Calculated properties

We ran r2SCAN+D3(BJ) on Bi₂Sb₄SeTe₈ (C2/m) and found that its calculated smallest direct gap is 0.332 eV.
We ran MS-B86bl on BiFrNa₂ (010) (Pmmn) (7.6 Å film) and found that its calculated smallest direct gap is 0.383 eV.